Computed values

An In atom (neighbours O at 2.03, 2.09, 2.20, 2.24 and 2.34 Å; nearest metal Zn at 2.88 Å; 2.65 Å from the defect) at interstitial H (charge +1; as a hydroxyl; nearest metals Zn at 2.5 Å, Zn at 2.6 Å, In at 2.7 Å, Zn at 2.9 Å and Zn at 3.0 Å) in amorphous InGaZnO₄ generated with a cooling rate of 3 K/ps was studied in LAK ΔSCF on r2SCAN geometries (remark: not checked against measurements; a learned potential made the glass; without the cell's charged background, about 0.2 eV higher per unit of positive charge), where its core-level In 3d binding-energy shift (relative to its element's mean in the defect-free film) equals 0.63 eV.
Within RPBE//rev-vdW-DF2, IrCp(CO) adsorbed on Al/Ir-terminated IrAl(110) (remark: the same calculation in rev-vdW-DF2 missed its lab check) is found to have a formation energy (against Ir(s), CH4(g), H2O(g) and H2(g)) of 7.88 eV.
the reaction CCCC(C)O* → CCCCC* + O* on Al-terminated θ-CuAl2(001) was studied in rev-vdW-DF2 (remark: this method missed its lab check; the surface itself rearranges), where its activation barrier from the adsorbed reactant equals 0.68 eV.
Within RPBE//rev-vdW-DF2, cyclo[CH₂CH₂CH₂CH₂CH₂CH₂]* → cyclo[CH₂CH₂CH₂CH₂CH₂CH]* + H* on Mo(321) (remark: the reactant is unbound in this method, so this means little) is found to have an activation barrier from the adsorbed reactant of 0.77 eV.
BaRhIn2 (Cmcm) (r2SCAN structure, axes a < c < b) was studied in r2SCAN, where its ballistic conductance per area (across the (111) plane) equals 0.403 ×10¹⁵ S/m².
An aluminum antisite on the lutetium site in Al₂Lu (Fd3̄m) was studied in r2SCAN + dilute-defect thermodynamics with r2SCAN vibrations (remark: not checked against measurements), where its log10 of the equilibrium concentration per lattice site at 400 °C (stoichiometric crystal) equals -11.6, its log10 of the equilibrium concentration per lattice site at 400 °C (0.2 at.% excess Al) equals -2.7 and its log10 of the equilibrium concentration per lattice site at 400 °C (0.2 at.% excess Lu) equals -20.7.
An ordered monolayer of the alcohol C8H18O (R-OH → RO* + H*, R = octyl, H* on a surface anion) on bare Cu₂O(111) surface (4.84 molecules per nm², 3 per cell) was studied in rev-vdW-DF2 (remark: this kind of calculation missed its lab check; such tilts were far too large; a non-stoichiometric surface may be more stable; not every molecule is bonded to the surface; protons moved, so the layer isn't quite the equation's product; includes a rearrangement of the surface), where its mean tilt of the tails from the surface normal equals 33 degrees.
gaseous Rh(NH2)2⁺ (singlet, cation of: diamidorhodium) was studied in ωB97M-V//ωB97X-D3(BJ) (remark: a ground state's spin is unsure; spin-contaminated), where its electronic energy of the triplet relative to the singlet equals 0.07 eV and its electronic energy of the quintet relative to the singlet equals 0.43 eV.
Within r2SCAN on HSE06 geometries, a pair made of oxygen at an interstitial site and a silicon vacancy in β-N₄Si₃ (charge -3, spin 1/2, about Cs symmetry, nucleus: N with 1 O at 1.33 Å and 2 Si at 1.75 Å, 1.33 Å from the atom with the most spin) is found to have a quadrupole coupling eQVzz/h of ¹⁴N of 4.18 MHz and a net spin on the atom (in its Voronoi cell) of 0.269 electrons.
A Ga atom (bonded to 5 O; 3.31 Å from the defect) at interstitial H (charge -1; as a hydroxyl; nearest metals Ga at 2.6 Å, Ga at 2.6 Å, Ga at 2.7 Å, Ga at 2.8 Å and Ga at 2.8 Å) in amorphous In-Ga-O with In:Ga = 1:5 was studied in LAK on r2SCAN geometries (remark: such values missed their lab check; a learned potential made the glass; metals trap two of the electrons, and in HSE06 such forms are almost never as stable as charge +1; includes a lasting rearrangement of the glass; the sign means little, as η is near 1), where its quadrupole coupling C_Q of ⁷¹Ga equals 13.0 MHz.
the reaction SiHI₂(g) + e⁻ → SiHI(g) + I⁻(g) was studied in r2SCAN-D4//ωB97X-D3(BJ) (remark: not checked against measurements), where its thermochemical threshold energy at 0 K equals -0.79 eV.
Within scalar-relativistic LDA, a pair of neutral O and Zn atoms in vacuum (lowest electronic state found, relative to the separate atoms) (remark: not checked against measurements) is found to have an interaction energy (1.5 Å apart) of -2.296 eV and an interaction energy (1.6 Å apart) of -2.770 eV.
A metal with a share of the trapped electrons at an O vacancy (charge 0) in a-In–Ga–Zn–O with cation ratio In:Ga:Zn = 2:1:2 was studied in r2SCAN ΔSCF (remark: not checked against measurements; a learned potential made the glass; some sites may ionize in a larger cell), where its core-level Zn 2p binding-energy shift (relative to its element's mean in the defect-free film, mean over 7 sites where that is Zn) equals 0.08 eV, its core-level Zn 2p binding-energy shift (relative to its element's mean in the defect-free film, lowest of 7 sites where that is Zn) equals -0.20 eV, its core-level Zn 2p binding-energy shift (relative to its element's mean in the defect-free film, highest of 7 sites where that is Zn) equals 0.34 eV and its scatter (1σ) of the core-level Zn 2p binding-energy shift (over 7 sites where that is Zn) equals 0.21 eV.
Within ωB97X-D3(BJ), the transition state of the gas-phase abstraction Rh(acac)3 + H → Rh(CH3C(O)CHC(CH2)O)(acac)2 + H2 (doublet path; acac: acetylacetonate) is found to have a magnitude of the imaginary frequency of 1483 cm-1, a total Hirshfeld charge on the first reactant's atoms of 0.01 e and a net spin population on the first reactant's atoms of 0.55.
Si dangling bond with two Si and one O back bonds near the Si(001)/Al₂O₃ interface (0.6 Å into the Si from interface 1, the upper (001) face of Si against Al2O3, total charge 0, reaction: Si-H + H′2 → Si-H′ + HH′) was studied in HISS + transition-state theory with a kT/h prefactor (remark: one path at one site in one model; the same calculation in HSE06 missed its lab check), where its log10 of the zero-point-corrected forward rate per second (at 125 °C) equals -15.8, its log10 of the zero-point-corrected forward rate per second (at 400 °C) equals -3.8, its log10 of the zero-point-corrected reverse rate per second (at 125 °C) equals -15.8 and its log10 of the zero-point-corrected reverse rate per second (at 400 °C) equals -3.8.
Within HSE06, F on O's site in amorphous In-Zn oxide (In:Zn = 1:2) (Fermi level at the conduction band minimum, against ½F2 and ½O2) (remark: a learned potential made the glass; not checked against measurements; the sites that gave a value needn't be typical; some sites trap no further electrons; some of its traps are shallow in r2SCAN, and may ionise in a larger cell) is found to have a standard deviation over sites of the formation energy (charge -1) of 0.61 eV.
the reactant complex of the gas-phase ligand exchange ScCl3 + Si2H6 → ScHCl2 + SiH3SiH2Cl (singlet) was studied in ωB97X-D3(BJ), where its Sc-Cl distance (bond that the reaction breaks) equals 2.29 Å, its Sc-Cl Mayer bond order (bond that the reaction breaks) equals 1.04, its Si-H distance (bond that the reaction breaks) equals 1.52 Å, its Si-H Mayer bond order (bond that the reaction breaks) equals 0.69, its Sc-H distance (bond that the reaction forms) equals 2.05 Å and its Sc-H Mayer bond order (bond that the reaction forms) equals 0.25.
Within r2SCAN+rVV10 with HSE06 band edges, a substitutional tin impurity at the indium site in zincblende InSb (in the growth that favours it most, with chemical potentials relative to the elements of -0.01 eV for Sn and -0.41 eV for In) (remark: an unsure finite-size correction; not checked against measurements) is found to have a formation energy with Fermi level at valence band top (charge +1) of -0.22 eV and a formation energy with Fermi level in mid gap of -0.04 eV.
Within r2SCAN, O vacancy near the amorphous HfO₂/amorphous SiO₂ interface (5.5 Å into the amorphous HfO2 from interface 1, total charge +1, reaction: H in the O vacancy → the vacancy + H on a nearby anion) (remark: one path at one site in one model; the products have a lower arrangement; not checked against measurements) is found to have a reverse barrier of 0.05 eV and a reaction energy (final less initial state) of 2.80 eV.
A surface In atom (bonded to 5 O, and to N of the adsorbate; 1.2 Å below the adsorbate-free surface's top heavy atom) beside the adsorbed product of the step OH* + aniline → NHPh* + H2O on hydroxylated (111)-oriented slab of bixbyite In₂O₃ with 3.4 bridged OH groups per nm² (coverage 0.56 per nm²) was studied in r2SCAN ΔSCF on r2SCAN+rVV10 geometries (remark: the product may have lower forms), where its core-level In 3d5/2 binding-energy shift (relative to the substrate's own line) equals 0.13 eV, its initial-state part of the In 3d5/2 shift (relative to the substrate's own line) equals 0.08 eV and its final-state (screening) part of the In 3d5/2 shift (relative to the substrate's own line) equals 0.05 eV.
Within ωB97M-V/SMD//B3LYP-D4, Si–Si oxidation by ClO⁻(aq) in silicon modeled as the SiH(SiH₃)₂-SiH₃ cluster (3 further explicit waters, etchant at 1 mol/L, one-step oxidation) (remark: this method missed its lab check) is found to have an electronic energy of the reactant complex relative to the separated reactants of -33.0 kJ/mol, an electronic energy of the transition state relative to the separated reactants (2 Si-O bonds form, Si-Si breaks and O-Cl breaks) of -5.9 kJ/mol and an electronic energy of the product complex relative to the separated reactants of -515.8 kJ/mol.
Within LAK on r2SCAN geometries, an In atom (bonded to 6 O; 3.36 Å from the defect) at interstitial H (charge -1; as H on metal; nearest metals In at 1.9 Å, In at 2.0 Å, Ga at 3.0 Å, In at 3.1 Å and In at 3.4 Å) in amorphous In-Ga oxide (In:Ga = 3:1) (remark: such values missed their lab check, which had only other elements; a learned potential made the glass; usually not the lowest form at this charge; includes a lasting rearrangement of the glass) is found to have a quadrupole coupling C_Q of ¹¹⁵In of 58 MHz.
Within HSE06-D3(BJ)//r2SCAN+rVV10, the reaction O-WF5* + H2O → O-WF4(OH)* + HF (co-reactant's ligand exchange; following O-H* + WF6 → O-WF5* + HF; the grafted W is bonded to one O of the surface) on α-cristobalite SiO₂(101) surface with a single-silanol density of 4.9 nm⁻² (1.63 nm² cell) (remark: r2SCAN+rVV10 missed its lab check on barriers) is found to have an activation barrier (from the adsorbed state) of 0.93 eV, a transition-state energy (relative to the separated reactants) of 0.20 eV, a reverse barrier (from the adsorbed products) of 0.00 eV and an overall barrier (largest rise from any state to a later one, desorption included) of 0.93 eV.
An In atom (with a share of the trapped electrons; neighbours O at 2.06, 2.11 and 2.41 Å; nearest metal Zn at 2.57 Å; 2.63 Å from the defect) at interstitial H (charge -1; as a hydroxyl; nearest metals Zn at 2.4 Å, Zn at 2.4 Å, In at 2.6 Å, Zn at 2.7 Å and Zn at 2.7 Å) in a-In–Ga–Zn–O with cation ratio In:Ga:Zn = 1:3:6 was studied in r2SCAN (remark: not checked against measurements; a learned potential made the glass; metals trap two of the electrons, and in HSE06 such forms are almost never as stable as charge +1; without the cell's charged background, about 0.2 eV higher per unit of positive charge; with the core hole its sign may differ), where its initial-state In 1s binding-energy shift (relative to its element's mean in the defect-free film) equals 0.17 eV and its initial-state In 1s binding-energy shift (relative to the same atom without the defect) equals -0.29 eV.
A substitutional aluminum impurity at the hafnium site in HfO₄Zr (Pc) (polar orthorhombic phase, Hf and Zr in alternate (001) planes, charge +1, spin 1, about C1 symmetry, nucleus: Al with 5 O at 1.84 to 1.94 Å, part of the defect, 1.94 Å from the atom with the most spin) was studied in r2SCAN on HSE06 geometries (remark: a lower, rearranged state exists; the isotropic part lacks core polarization), where its isotropic ²⁷Al hyperfine coupling a equals -15.0 MHz and its axial ²⁷Al hyperfine coupling b (A∥ = a + 2b) equals -0.31 MHz.
Within ωB97M-V//ωB97X-D3(BJ), gaseous MoO(NMe2) (name: (dimethylamido)oxomolybdenum) (remark: the doublet is spin-contaminated, so the true gap may differ much) is found to have an electronic energy of the doublet relative to the quartet of 0.50 eV.
Within HSE06 on r2SCAN geometries, an O atom (of a hydroxyl; neighbours Zn at 1.95 Å (which has 4 O), Zn at 1.95 Å (4 O), Zn at 2.35 Å (4 O); H at 0.970 Å; 0.97 Å from the defect) at interstitial H (charge +1; as a hydroxyl; nearest metals Zn at 2.3 Å, Zn at 2.4 Å, Zn at 2.5 Å, Zn at 2.8 Å and Zn at 3.2 Å) in amorphous Ga-Zn oxide (Ga:Zn = 1:1) (remark: such values missed their lab check; a learned potential made the glass) is found to have a quadrupole coupling C_Q of ¹⁷O of -6.50 MHz and a field-gradient asymmetry η of 0.62.
Cl-atom loss on electron ionization of gaseous SnH₃Cl (products: SnH₃⁺ + Cl + 2 e⁻) was studied in B2GP-PLYP-D3(BJ)//ωB97X-D3(BJ) (remark: not checked against measurements), where its thermochemical threshold energy at 0 K equals 11.48 eV.
A substitutional gold impurity at the silicon site in 4H-CSi (P6₃mc) (on the hexagonal site of Si, net spin 1 μB at charge -2 and 0 μB at charge -3) was studied in r2SCAN (remark: such values missed their lab check), where its relaxation energy (charge -2, from the geometry of charge -3) equals 0.23 eV, its Huang Rhys factor (charge -2, from the geometry of charge -3) equals 3.4, its effective phonon energy (charge -2, along the -2/-3 configuration coordinate) equals 54 meV, its relaxation energy (charge -3, from the geometry of charge -2) equals 0.24 eV, its Huang Rhys factor (charge -3, from the geometry of charge -2) equals 3.4 and its effective phonon energy (charge -3, along the -2/-3 configuration coordinate) equals 56 meV.
the gas-phase dissociative electron attachment e⁻ + BCl3(SMe2) → BCl3⁻ + Me2S was studied in r2SCAN-D4//ωB97X-D3(BJ) (remark: not checked against measurements), where its thermochemical threshold energy at 0 K equals 0.02 eV.
the gas-phase reaction PCl2(OMe) → PCl2 + OMe was studied in PBE0-D3(BJ), where its P-O distance to the leaving ligand in the reactant equals 1.591 Å, its total Wiberg-Mayer bond order to the leaving ligand equals 0.93, its relaxed force constant of the bond that breaks equals 488 N/m, its Bader charge on the leaving ligand in the reactant equals -0.74 e and its electronic dissociation energy to unrelaxed fragments equals 370 kJ/mol.
NH3 adsorbed on AlN(10-10), with one NH2 on each top Al and one H on each top N (coverage 1.08 per nm², intact) was studied in rev-vdW-DF2//r2SCAN+rVV10 (remark: not checked against measurements), where its adsorption energy (negative if bound) equals -0.32 eV.